First-principles data

Hf3Ge3N8 [R3] by vdW-DF-C09 → formation enthalpy -1.0 eV/atom